First-principles data

r²SCAN run on potassium bismuth tungstate (C2/c) finished: highest longitudinal-optic (LO) polar mode frequency = 935 cm-1
r2SCAN and r2SCAN+rVV10 run on BaPdS₂ (Cmcm) finished: highest longitudinal-optic (LO) polar mode frequency = 334 cm-1
r2SCAN and r2SCAN+rVV10 run on YInSe₂ (R-3m) finished: highest longitudinal-optic (LO) polar mode frequency = 230 cm-1
r²SCAN run on CsH₃P₂O₆ (P-1) finished: highest longitudinal-optic (LO) polar mode frequency = 2920 cm-1
r²SCAN run on Na4UO5 (I4/m) finished: highest longitudinal-optic (LO) polar mode frequency = 688 cm-1
r²SCAN run on SrAg₂TiS₄ (I222) finished: highest longitudinal-optic (LO) polar mode frequency = 440 cm-1
r²SCAN run on Cr2ZrO8 (Pmn21) finished: highest longitudinal-optic (LO) polar mode frequency = 1090 cm-1
r2SCAN and r2SCAN+rVV10 run on Ca₂ZrSe₄ (Pbam) finished: highest longitudinal-optic (LO) polar mode frequency = 270 cm-1
r2SCAN and r2SCAN+rVV10 run on SrCa₅Se₆ (C2/m) finished: highest longitudinal-optic (LO) polar mode frequency = 264 cm-1
r2SCAN and HSE06 run on K₂Nd₂IrO₇ (R-3c) finished: highest longitudinal-optic (LO) polar mode frequency = 695 cm-1
r2SCAN and r2SCAN+rVV10 run on m-gallium telluride finished: highest longitudinal-optic (LO) polar mode frequency = 277 cm-1
r2SCAN and r2SCAN+rVV10 run on Mg2TeSe (Cm) finished: highest longitudinal-optic (LO) polar mode frequency = 322 cm-1